First-principles data

compound; symmetry; system; method; computed minimum vertical band gap [eV]
Br3Cs (010); No. 62; 13.1-Å-thick slab; HSE; 3.500